Simulation summary

| formula | space group | method | result |
|---|---|---|---|
| CoInSn4 | C2/c | DFT (r2SCAN) | Co 3d PDOS at E_F (states/eV/Co atom) 0.67; In 5s PDOS at E_F (states/eV/In atom) 0.12; In 5p PDOS at E_F (states/eV/In atom) 0.22; Sn 5s PDOS at E_F (states/eV/Sn atom) 0.079; Sn 5p PDOS at E_F (states/eV/Sn atom) 0.28 |
| O8SbSrV2 | C2/m | r2SCAN+U | Sr 4d PDOS at E_F (states/eV/Sr atom) 0.018; V 3d PDOS at E_F (states/eV/V atom) 0.57; Sb 5s PDOS at E_F (states/eV/Sb atom) 0.57; Sb 5p PDOS at E_F (states/eV/Sb atom) 0.015; O 2p PDOS at E_F (states/eV/O atom) 0.081 |
| Au10BaIn | Pmmm | DFT (r2SCAN) | Ba 5d PDOS at E_F (states/eV/Ba atom) 0.38; Au 5d PDOS at E_F (states/eV/Au atom) 0.10; In 5s PDOS at E_F (states/eV/In atom) 0.16; In 5p PDOS at E_F (states/eV/In atom) 0.80 |
| CaAs2 | Pnma | DFT (r2SCAN) | Ca 3d PDOS at E_F (states/eV/Ca atom) 0.048; As 4s PDOS at E_F (states/eV/As atom) 0.011; As 4p PDOS at E_F (states/eV/As atom) 0.067 |
| CrCuS4Ti | Ima2 | DFT (r2SCAN) | Cu 3d PDOS at E_F (states/eV/Cu atom) 0.029; Cr 3d PDOS at E_F (states/eV/Cr atom) 0.006; Ti 3d PDOS at E_F (states/eV/Ti atom) 0.075; S 3p PDOS at E_F (states/eV/S atom) 0.019 |
| MgAu2Ga | P63/mmc | DFT (r2SCAN) | Au 5d PDOS at E_F (states/eV/Au atom) 0.061; Ga 4s PDOS at E_F (states/eV/Ga atom) 0.076; Ga 4p PDOS at E_F (states/eV/Ga atom) 0.39 |
| N4NbSc3 | Cmmm | DFT (r2SCAN) | Sc 3d PDOS at E_F (states/eV/Sc atom) 0.22; Nb 4d PDOS at E_F (states/eV/Nb atom) 0.77; N 2p PDOS at E_F (states/eV/N atom) 0.095 |
| Al4Ga2Sr3 | P-6m2 | DFT (r2SCAN) | Sr 4d PDOS at E_F (states/eV/Sr atom) 0.35; Ga 4s PDOS at E_F (states/eV/Ga atom) 0.003; Ga 4p PDOS at E_F (states/eV/Ga atom) 0.34; Al 3p PDOS at E_F (states/eV/Al atom) 0.32 |
| La4NiSn8 | Pmm2 | DFT (r2SCAN) | La 5d PDOS at E_F (states/eV/La atom) 0.44; La 4f PDOS at E_F (states/eV/La atom) 0.061; Ni 3d PDOS at E_F (states/eV/Ni atom) 0.35; Sn 5s PDOS at E_F (states/eV/Sn atom) 0.022; Sn 5p PDOS at E_F (states/eV/Sn atom) 0.27 |
| AgGa6La | P4/mmm | DFT (r2SCAN) | La 5d PDOS at E_F (states/eV/La atom) 0.27; La 4f PDOS at E_F (states/eV/La atom) 0.14; Ag 4d PDOS at E_F (states/eV/Ag atom) 0.026; Ga 4s PDOS at E_F (states/eV/Ga atom) 0.050; Ga 4p PDOS at E_F (states/eV/Ga atom) 0.15 |
| CrFeNb2 | Fm-3m | DFT (r2SCAN) | Nb 4d PDOS at E_F (states/eV/Nb atom) 0.33; Cr 3d PDOS at E_F (states/eV/Cr atom) 0.56; Fe 3d PDOS at E_F (states/eV/Fe atom) 0.49 |
| Cr2MoV | Fm-3m | DFT (r2SCAN) | V 3d PDOS at E_F (states/eV/V atom) 0.36; Mo 4d PDOS at E_F (states/eV/Mo atom) 0.30; Cr 3d PDOS at E_F (states/eV/Cr atom) 0.35 |
| AsSc4Se2 | Cmcm | DFT (r2SCAN) | Sc 3d PDOS at E_F (states/eV/Sc atom) 0.99; As 4s PDOS at E_F (states/eV/As atom) 0.007; As 4p PDOS at E_F (states/eV/As atom) 0.033; Se 4p PDOS at E_F (states/eV/Se atom) 0.067 |
| GeIn3La3Rh2 | P-62m | DFT (r2SCAN) | La 5d PDOS at E_F (states/eV/La atom) 0.49; La 4f PDOS at E_F (states/eV/La atom) 0.067; Rh 4d PDOS at E_F (states/eV/Rh atom) 0.39; In 5s PDOS at E_F (states/eV/In atom) 0.062; In 5p PDOS at E_F (states/eV/In atom) 0.30; Ge 4s PDOS at E_F (states/eV/Ge atom) 0.026 |
| Ga3PtRh2 | P-3m1 | DFT (r2SCAN) | Rh 4d PDOS at E_F (states/eV/Rh atom) 1.06; Pt 5d PDOS at E_F (states/eV/Pt atom) 0.61; Ga 4s PDOS at E_F (states/eV/Ga atom) 0.11; Ga 4p PDOS at E_F (states/eV/Ga atom) 0.29 |
| CaLiPt2Si2 | P-3m1 | DFT (r2SCAN) | Ca 3d PDOS at E_F (states/eV/Ca atom) 0.28; Pt 5d PDOS at E_F (states/eV/Pt atom) 0.25; Si 3p PDOS at E_F (states/eV/Si atom) 0.49 |